In3GaSb4 in P-43m | GGA-PBEsol | InSb–GaSb mixing energy (F$\bar{4}$3m endmembers as reference): 10.11 meV atom⁻¹
CuAu-ordered InGaSb2 in P-4m2 | SCAN (remark: doubtful: it includes the strain energy of another functional's geometry) | InSb–GaSb mixing energy (F$\bar{4}$3m endmembers as reference): 16.04 meV atom⁻¹